{"compound": "Co substituting for Si at the coincidence interface of B20 CoSi(001) with bcc Ta(110)", "system": "1.15 nm² per antisite atom, 6:15 coincidence of surface unit cells, 1° in-plane rotation, strain in Ta of 2.7% and -3.2%", "method": "r2SCAN meta-GGA", "remark": "not checked against measurements; an idealized interface, with no sites tried inside the Ta; a lower structure may exist; the host has moments that may be an artifact; the interface was relaxed in a higher electronic state; the conductor would break within itself first", "ΔE_seg^s, bulk CoSi substitutional site → CoSi fracture surface, antisite atom (negative if segregation is favored) [eV]": -0.40}